[WC] Nb3Al2 (space group P4/mbm): calculated bandgap = 0.00 eV
[r²SCAN] CrAu6In (space group P4/mmm), spins alternating (001) planes: density of electronic states g(E) within roughly 0.4 eV on either side of the Fermi level = 0.335 states/eV per atom, maximum local spin moment = 3.943 Bohr magnetons, energy relative to the FM-initialized state = -42.41 meV per Cr atom
[rev-vdW-DF2] PdSiS₂Se (space group C2/m): formation energy = -0.53 eV/atom
[r2SCAN+D3(BJ)] Sn₂SSe₃ (space group Cm): mass density = 4.367 g cm⁻³, mean NN distance = 2.489 angstrom, cell parameter a = 11.12 angstrom, b-axis lattice constant = 6.597 angstrom, cell length c = 6.352 angstrom, angle β between the conventional lattice vectors a and c = 124.3 degrees
[GGA-PBEsol] CuMnYSb₂ (space group I4̄m2) (remark: not the ground state): density of electronic states g(E) within roughly 0.2 eV on either side of the Fermi level = 0.738 states/eV per atom, spin polarization ratio near the Fermi energy = -48.59 %, maximum local spin moment = 3.250 Bohr magnetons, E_MCA (positive: easy axis, negative: easy plane) = -0.173 meV atom⁻¹, magnetocrystalline anisotropy energy per unit volume (positive values favor an easy axis) = -1.341 MJ/m³, orbital part of the moment on the most strongly magnetic element = 0.038 Bohr magnetons
[PET-MAD-S 1.6 (machine-learned potential)] HgGe3C2 (space group P3m1) (remark: without LO-TO splitting): highest phonon wavenumber at q = 0 (without LO–TO splitting) = 671 cm^-1
[GGA-PBEsol] ZnSrSi₂O₆ (space group R3̄) (remark: doubtful): reciprocal of the direction-averaged inverse hole effective mass = 1.889 m_e
[DD-r2SCANH] CH₃N₃O₂S (space group P1̄): calculated direct gap Eg,dir = 8.301 eV
[HSE] Mg₂GeO₄ (magnesium orthogermanate) (space group I4̄2d), -1.5% isotropic strain within the (001) plane: calculated direct gap Eg,dir = 5.191 eV, elastic strain energy = 2.310 meV atom⁻¹, average of the two in-plane principal stresses (tension taken as positive) = -1.890 GPa [experimental value: Mg2GeO4 (spinel, Fd-3m): optical gap 5.1 eV (film, spectroscopic ellipsometry)]
[DFT-LDA] YScCTe (space group P63mc): cell volume per atom = 19.0 Å^3/atom
[r2SCAN0] Zn₃BeTe₄ (space group I4̄2m): calculated direct gap Eg,dir = 3.727 eV
[rSCAN] Ta2CoIrGe2 (space group Pmc21), +2.4% biaxial strain in the (100) plane (remark: doubtful: the average over energy may be far from the value at the Fermi level itself, and can even change the other way): density of electronic states g(E) within roughly 0.4 eV on either side of the Fermi level = 0.388 states/eV per atom
[SevenNet-0 (machine-learned potential)] In₂AsBi (space group I4̄2d): polycrystalline shear modulus in the Voigt-Reuss-Hill approximation = 10.15 GPa, Young's modulus (Voigt–Reuss–Hill average) = 27.80 GPa, elastic tensor component C11 = 47.49 GPa, elastic tensor component C12 = 31.96 GPa, elastic tensor component C13 = 29.10 GPa, elastic tensor component C33 = 43.97 GPa
[mBEEF] InCu₄Co (space group F4̄3m), -0.8% isotropic strain within the (001) plane (remark: doubtful: the cells may be in different spin or electronic states, so their differences needn't come from the stated change): net magnetic moment μ = 0.29 Bohr magnetons per atom
[MS-PBEl] AuRuTi₄ (space group P4/mmm), uniaxially strained by +3.6% along [001]: spectral reflectance at 589 nm = 58.06 %, optical constant n at 589 nm = 3.710, k (589 nm) = 3.633, optical constant n at 193 nm = 1.129, k (193 nm) = 2.353
[GGA-PBEsol] ZnLi₂Br₂I₂ (space group P1): incompressibility = 13 GPa